Calculated properties

We ran r2SCAN on an O atom (of a hydroxyl; neighbours Ga at 1.86 Å (which has 5 O), In at 2.17 Å (6 O); H at 1.035 Å; 1.03 Å from the defect) at interstitial H (charge +1; as a hydroxyl; nearest metals Ga at 2.3 Å, Zn at 2.6 Å, In at 2.8 Å, In at 2.9 Å and In at 3.0 Å) in amorphous InGaZnO4 (remark: such values missed their lab check; a learned potential made the glass; includes a lasting rearrangement of the glass; the sign means little, as η is near 1) and found that its ¹⁷O QCC (C_Q) is 3.67 MHz and its ηQ is 0.83.

We ran r2SCAN+rVV10 on one CH4 molecule in organosilica glass (SiCOH) with equimolar CH3 and Si (model composition Si₂₂C₂₂O₃₃H₆₆) (remark: not checked against measurements; the glass is a bond-switching model; in some cells what the saddle joins is unconfirmed, or the top is approximate, as no saddle converged, or the gas only turns or shifts at the saddle, or a lower path may be missing, or one of the path's saddles is unconfirmed, so the barrier may be too low) and found that its energy barrier for permeation from the gas phase to the highest saddle point on the most favourable path through the glass, median across 5 simulation cells is 0.28 eV, its permeation barrier height ΔE‡ + ΔZPE (highest point of the easiest path through the glass minus the free gas, median of 5 cells) is 0.34 eV, its diffusion energy barrier ΔE_diff (top of the easiest pathway through the glass, with the lowest-energy site as zero), median value for 5 cells is 0.56 eV and its median ZPE-corrected diffusion barrier over 5 cells, from the most stable site to the highest point of the easiest path through the amorphous network is 0.57 eV.

When polar Pca2₁ HfO₂ containing La on 6.25% of cation sites together with compensating O-site vacancies on 1.56% of O sites ((111) film with εxx = εyy = 0% in the film plane, one quasirandom Hf₃₀La₂O₆₃ supercell, monodomain, index 1 for the long axis, index 3 for the polarization direction relative to fluorite) is calculated with PBEsol (remark: not checked against measurements), the elastic stiffness constant C11 is 352 GPa, the elastic stiffness constant C22 is 362 GPa, the elastic stiffness constant C33 is 364 GPa, the elastic stiffness constant C23 is 124 GPa, the elastic stiffness constant C13 is 112 GPa and the elastic stiffness constant C12 is 139 GPa.

When an adlayer of atomic P on Si-terminated hexagonal MoSi2(10-11) (1.07 nm² cell) is calculated with optB88-vdW//rev-vdW-DF2 (remark: not checked against measurements; the surface itself rearranges; at best metastable in rev-vdW-DF2; lies above a mixture of thinner and denser layers in rev-vdW-DF2), the mean reaction energy per adsorbate for forming the adlayer from PH₃(g) and H₂(g), at 15.9 nm⁻² is -0.24 eV.

We ran r2SCAN+rVV10 on Si2Cl6 adsorbed on W(110), with half a layer of O in threefold hollows (2×1) (coverage 0.88 per nm², intact) (remark: at best metastable, as a reacted form is lower in r2SCAN+rVV10) and found that its distortion energy of the surface on adsorption is 0.01 eV, its adsorbate strain energy (distortion/interaction analysis) is 0.08 eV, its adsorbate-surface interaction energy E_int at the adsorbed geometry is -0.85 eV and its Ec^nl contribution to E_ads is -0.64 eV.

When gaseous Zn(OSiH3) (name: (siloxo)zinc) is calculated with PBE0-D3(BJ)//ωB97X-D3(BJ) (remark: not checked against measurements; the ion is at best metastable), the ionization energy (adiabatic) is 8.76 eV.

When the gas-phase reaction SiF3I → SiF2I + F is calculated with a collision-limit estimate on ωB97M(2)//PBE0-D3(BJ) (remark: not checked against measurements), the log10 of the upper limit to the high-pressure-limit rate constant (s⁻¹) at 200 °C is -53.8, the log10 of the upper limit to the high-pressure-limit rate constant (s⁻¹) at 300 °C is -41.2 and the log10 of the upper limit to the high-pressure-limit rate constant (s⁻¹) at 400 °C is -32.4.

We ran r2SCAN+rVV10 on polar Pca2₁ Hf₀.₅Zr₀.₅O₂ containing Y on 6.25% of cation sites together with compensating O-site vacancies on 1.56% of O sites ((111) film, +2% biaxial strain, one Hf₁₅Zr₁₅Y₂O₆₃ SQS) and found that its average Bader charge of Y is 2.25 e, its average Bader charge of Hf is 2.73 e, its average Bader charge of Zr is 2.69 e and its average Bader charge of O is -1.36 e.